Simulation summary

According to r²SCAN+D3(BJ)-ATM, Al-site Mo in cubic aluminum nitride [Fm3̄m, #225] (1/27 substitution) has a calculated width of the largest electronic gap close to EF of 1.706 eV and a calculated occupied-unoccupied gap of 1.706 eV. In experiments on undoped AlN (wurtzite, P63mc), the band gap is 6.2 eV (300 K, direct).
At the rMS-RPBEl level, a neutral vacancy on the Ca sublattice in cubic Ca₆Mg₂N [Fm3̄m, #225] (supercell of 36 atoms) shows a mean density of states in a window of roughly ±0.4 eV centred on EF of 0.761 states/eV per atom.
At the HSE06 hybrid DFT level, the tetragonal Ni₂AuSn(1 0 1) surface [I4/mmm, #139] (film thickness 4.4 Å) (remark: doubtful) shows an electron work function of 4.63 eV.
According to r2SCAN meta-GGA, the hexagonal HfPdSi(101̄0) surface [P6̄2m, #189] (film thickness 13.2 Å) has a nearest-neighbor distance averaged over all atoms of 2.564 Å, a geometric slab thickness excluding atomic radii of 11.60 Å and a shortest interatomic contact of 2.453 Å.
According to DFT (PBEsol), the orthorhombic La₂CoPtGe₄(1 1 0) surface [Amm2, #38] (film thickness 7.6 Å) has a mean density of states in a window of roughly ±0.2 eV centred on EF of 0.658 states/eV per atom, a spin polarisation in the vicinity of the Fermi level of -8.83 % and a max. atomic spin moment ms of 0.684 μ_B.
According to DFT (PBEsol), the (11-20) surface of WMo2AlN4 [P3m1] (5.9 Å film) has a specific surface energy of 1.54 J/m².
According to HSE06 hybrid DFT, a (10-10) film of Ti3In3Al2 (about 13 Å thick (on the ordered crystal's own axes), with Ga for the outermost Al) has an electron work function of 3.93 eV.
According to HSE06 hybrid DFT, a neutral Pt antisite on the Fe site in rhombohedral Fe₃PtNi₄ [R3̄m, #166] (32-atom supercell, referenced to the pure elements) (remark: doubtful: it includes the strain energy of another functional's geometry) has a formation enthalpy of -0.39 eV.